| Formula | Space group | Case | Functional | Result |
|---|---|---|---|---|
| orthorhombic TiSe2 (titanium diselenide) | Pbcn | cell parameters taken from PbSe2 | PBEsol | median energy of optical transitions 1.665 eV |
| trigonal In2Al6Sb5As3 | P3m1 | (0001) biaxial strain, ε∥ = -1.5%, ε⊥ = 0 | r2SCAN | median energy of optical transitions 4.111 eV; E(ε) − E(0) 5.809 meV/atom; direction-averaged in-plane stress σip (positive for tension) -2.256 GPa |
| SbN9 | R-3 | at 1 GPa | rev-vdW-DF2 | median energy of optical transitions 5.071 eV |
| RbMgBiCl6 | P312 | at 1.5 GPa | r2SCAN | median energy of optical transitions 9.166 eV |